Calculated properties

When B on Ga's site next to interstitial N in wurtzite GaN (P63mc) (charge -1, Cs symmetry, local vibrational mode: the 2nd highest of 10, shared by the defect's N and B) is calculated with DFT-r2SCAN, the harmonic frequency is 900 1/cm, the ω_harm (defect B: ¹¹B → ¹⁰B) is 909 1/cm, the ν̃_harm (¹⁴N → ¹⁵N at the defect's N) is 890 1/cm and the harmonic wavenumber ν̃ with one nitrogen-14 atom 1.48 Å from the defect's nitrogen replaced by nitrogen-15 is 892 1/cm.

When the band of the antisymmetric C-H stretch of CH3 bonded to C (2 modes per cell) at the reacting site after the step O-H* + SiMe3(OEt) → O-SiMe2(OEt)* + CH4 on amorphous SiO2 surface model (OH coverage = 4.1 nm⁻²) (cell area 1.5 nm²) is calculated with rev-vdW-DF2 (remark: such values missed their lab check in r2SCAN+rVV10; one small patch, and a learned potential made the glass; the product may have lower forms), the intensity-weighted average harmonic wavenumber is 3018 1/cm.

When the vacancy-nitrogen pair (V_{Al}–N_{O}) in theta-aluminum oxide (charge +4, at a 3-fold site of O, Cs symmetry, local vibrational mode: the 3rd highest of 3, mostly of atoms other than the defect's N) is calculated with DFT-r2SCAN (remark: its lab check passed, but had no case like this; the structure may be metastable in r2SCAN), the harmonic frequency is 1099 1/cm and the harmonic wavenumber for a supercell of 100 lattice sites with single-k-point sampling is 1097 1/cm.

We ran r2SCAN+rVV10 on a gain peak (mostly the C-C stretch of CH bonded to two C and Mo) in the infrared difference spectrum (after less before, reacting groups only, field normal to the surface, 20 cm-1 line width) of the step C5H5* → C5H4* + H* (earlier: Cp is adsorbed alone) on bare Mo(110) (1.1 nm² cell) (remark: such values missed their lab check in r2SCAN+rVV10; the product may have lower forms) and found that its harmonic vibrational frequency is 1091 1/cm.